Simulation summary

| compound | space group | functional | result |
|---|---|---|---|
| Ca2BiMnO6 | Cmc21 | HSE06 | free path beyond which half of the heat is carried at 300 K by the Boltzmann equation in HSE06 16.8 nm; share of the heat-carrying phonons' scattering that is by four-phonon collisions at 300 K by the Boltzmann equation in HSE06 16.0 % |
| Hf₂AlN MAX phase | - | HSE06 | free path beyond which half of the heat is carried at 300 K by the Boltzmann equation in HSE06 82.7 nm; share of the heat-carrying phonons' scattering that is by four-phonon collisions at 300 K by the Boltzmann equation in HSE06 7.4 % |
| Mn₄Ta₂O₉ | P-3c1, no. 165 | HSE06 | free path beyond which half of the heat is carried at 300 K by the Boltzmann equation in HSE06 29.3 nm; share of the heat-carrying phonons' scattering that is by four-phonon collisions at 300 K by the Boltzmann equation in HSE06 9.5 % |
| GdVO₄ | I4₁/amd, no. 141 | HSE06 | free path beyond which half of the heat is carried at 300 K by the Boltzmann equation in HSE06 35.9 nm; share of the heat-carrying phonons' scattering that is by four-phonon collisions at 300 K by the Boltzmann equation in HSE06 6.3 % |
| Y₃InN₂ | P6₃/mmc, no. 194 | HSE06 | free path beyond which half of the heat is carried at 300 K by the Boltzmann equation in HSE06 17.0 nm; share of the heat-carrying phonons' scattering that is by four-phonon collisions at 300 K by the Boltzmann equation in HSE06 6.6 % |
| orthorhombic perovskite ScVO₃ | - | HSE06 | free path beyond which half of the heat is carried at 300 K by the Boltzmann equation in HSE06 11.7 nm; share of the heat-carrying phonons' scattering that is by four-phonon collisions at 300 K by the Boltzmann equation in HSE06 8.6 %; share of the lattice thermal conductivity in HSE06 at 300 K that is left in grains of 50 nm 73.1 % |
| MnSb2O6 | P321 | HSE06 | free path beyond which half of the heat is carried at 300 K by the Boltzmann equation in HSE06 80.1 nm; share of the heat-carrying phonons' scattering that is by four-phonon collisions at 300 K by the Boltzmann equation in HSE06 3.5 % |
| ZnMnO3 | R-3 | HSE06 | free path beyond which half of the heat is carried at 300 K by the Boltzmann equation in HSE06 45.1 nm; share of the heat-carrying phonons' scattering that is by four-phonon collisions at 300 K by the Boltzmann equation in HSE06 13.9 % |